First-principles data

Li₆KPO₆ (R-3m, rhombohedral)
functional: PET-OMAD-S (machine-learned potential)
second-order elastic constant C44: 70.10 GPa
Poisson's ratio from the Hill-averaged bulk and shear moduli: 0.234
longitudinal sound velocity vl (polycrystalline): 8.144 km/s
aggregate shear-wave velocity VS: 4.802 km/s
Debye temperature (elastic): 772.2 K

HfAgRbF₆ (P312, trigonal)
functional: PET-MAD-S 1.6 (machine-learned potential)
second-order elastic constant C44: 11.39 GPa
Poisson's ratio from the Hill-averaged bulk and shear moduli: 0.361
longitudinal sound velocity vl (polycrystalline): 2.782 km/s
aggregate shear-wave velocity VS: 1.296 km/s
Debye temperature (elastic): 159.9 K